When a neutral Fe-on-Pt antisite (next to 6 Fe, 2 Ni and 4 Pt) in Fe5Pt6Ni [Cmmm] (36-atom cell, from the pure elements) is calculated with r2SCAN meta-GGA, the E_f is 0.65 eV.
When the (110) CuSc₂S surface [Cmcm] (10.5 Å thick film) is calculated with r2SCAN meta-GGA, the mean nearest-neighbour distance is 2.528 Å, the film thickness measured between the outermost atomic centers is 9.703 Å and the minimum distance between any two atoms is 2.495 Å.
We ran HSE12s on the (100) Fe₂Na₂OSe₂ surface [I4/mmm] (10.0 Å thick film) and found that its computed energy gap is 0.00 eV.
When the (001) Ag₅Pt₇ surface [C2/m] (6.9 Å thick film) is calculated with DFT (PBEsol), the electronic density of states near the Fermi level (within about 0.2 eV) is 0.773 states/eV per atom.